Simulation summary

Task: estimate the PBEsol result for asymmetric coincidence-site-lattice GB in bcc Mo, Σ = 75, 52.2°, (3 4̄ 0)/(2 1̄1 10), with F interstitial (129 sites prescreened with a machine-learned potential, this one at rank 1 from the most stable, 0.67 solute atoms per square nanometre) (remark: not checked against measurements).
Answer: segregation energy from its most stable site in bulk Mo (negative if bound) -3.05 eV